compound; system; theory; remark; result
Ge(GeH3)(SiH3)(OH)–SiH3 molecule in water; unreacted, with the bond to be attacked shown as a dash; B3LYP-D4/C-PCM; -; r(Ge–Si_leaving) 2.404 Å
IM2 (aqueous Ge–Si cleavage by HF2⁻, GeHF2-SiH3 cluster model of SiGe); "3 further explicit waters, etchant at 1 mol/L, associative path; at this point: adduct"; B3LYP-D4/C-PCM; -; r(Ge–Si_leaving) 2.393 Å
first transition state in the aqueous oxidation of the Ge-Si bond of Ge(OSiH3)3-SiH3 (a cluster model of SiGe under its native oxide) by HO2⁻; "3 further explicit waters, etchant at 1 mol/L, multistep oxidation; at this point: Ge-O forms"; B3LYP-D4/C-PCM; the vibrations don't confirm a saddle; "r(Ge–Si_leaving) 2.390 Å; magnitude of the unstable-mode frequency 23 cm-1; Ge-O distance (forming bond) 3.274 Å; ∠(incoming group···central atom–leaving group) 74 deg"
first saddle point along the Ge–Si bond-breaking path for GeH(GeH3)2-SiH3 (SiGe cluster model) + H2O in the aqueous phase; "3 further explicit waters, in pure water, direct path with no adduct; at this point: Ge-O forms and Ge-Si breaks"; B3LYP-D4/C-PCM; -; "r(Ge–Si_leaving) 3.478 Å; magnitude of the unstable-mode frequency 104 cm-1; Ge-O distance (forming bond) 2.005 Å; ∠(incoming group···central atom–leaving group) 152 deg"